First-principles data

Crystal	Space group	Theory	Remark	ω_max(Γ) [cm⁻¹]
intermetallic Nb5Mo3	#123	PET-MAD-S 1.6 (machine-learned potential)	without LO-TO splitting	217